| compound | system | functional | remark | result |
|---|---|---|---|---|
| bare Ru(0001) | reaction [C2H5S]* + Hf(NMe2)4 → NMe2* + [C2H5S]Hf(NMe2)3 (Hf(NMe2)4 = tetrakis(dimethylamido)hafnium) at a full inhibitor layer of diethyl sulfide (bound by Et2S → C2H5S* + C2H5*; 2.5 per nm²), less one molecule per cell,, 1.57 nm² cell | r2SCAN+rVV10 | not checked against measurements | reaction energy (from the separated reactants to the separated products) 1.32 eV |
| Al(CH3)2* + MoO2Br2* → Al(CH3)2Br* + MoO2Br* on Mo(321) | - | rev-vdW-DF2 | this method puts whole depositions too far uphill | reaction energy (each species adsorbed separately) 0.06 eV |